## orthorhombic Sn$_5$CoSr$_3$ (Cmcm, #63), no spin
DFT-r2SCAN results
mass per unit volume: 5.83 g/cm^3
cohesion energy: 3.31 eV atom⁻¹
DOS at the Fermi level: 0.253 per eV per atom

## Sc3AsTe3 (I4132)
r2SCAN+rVV10 results
mass per unit volume: 5.31 g/cm^3
energy relative to competing phases: 19 meV/atom
cohesion energy: 4.79 eV atom⁻¹
DOS at the Fermi level: 0.07 per eV per atom

## NiAgSn2 (P-3m1)
r2SCAN+rVV10 results
mass per unit volume: 8.60 g/cm^3
energy relative to competing phases: 36 meV/atom
cohesion energy: 3.84 eV atom⁻¹
DOS at the Fermi level: 0.37 per eV per atom

## Mg3O(OH)4 (P-3m1)
r2SCAN+rVV10 results
mass per unit volume: 2.66 g/cm^3
energy relative to competing phases: 17 meV/atom
cohesion energy: 4.50 eV atom⁻¹

## Lu2CCl2 (R-3m)
r2SCAN+rVV10 results
mass per unit volume: 7.18 g/cm^3
energy relative to competing phases: -51 meV/atom
cohesion energy: 5.78 eV atom⁻¹

## La4B6O15 (C2/c)
DFT-r2SCAN results
mass per unit volume: 5.33 g/cm^3
energy relative to competing phases: 23 meV/atom
cohesion energy: 7.00 eV atom⁻¹

## cubic InRh$_7$ (Fm$\bar{3}$m, #225)
DFT-r2SCAN results
mass per unit volume: 12.07 g/cm^3
energy relative to competing phases: 31 meV/atom
cohesion energy: 5.14 eV atom⁻¹
DOS at the Fermi level: 0.92 per eV per atom

## trigonal Hf$_2$CN$_4$ (P$\bar{3}$m1, #164)
DFT-r2SCAN results
mass per unit volume: 8.22 g/cm^3
energy relative to competing phases: -38 meV/atom
cohesion energy: 6.96 eV atom⁻¹